Calculated properties

| Compound | System | Theory | Remark | Nuclear quadrupole coupling constant C_Q of ¹⁷O [MHz] |
|---|---|---|---|---|
| amorphous InGaZnO4 of low density (5.24 g/cm³) | O atom (bonded to 1 In and 2 Zn at 1.91 to 2.01 Å), defect-free, quenched sample 6 | HSE06 on r²SCAN geometries | such values missed their lab check; a learned potential made the glass; the sign means little, as η is near 1 | -4.90 |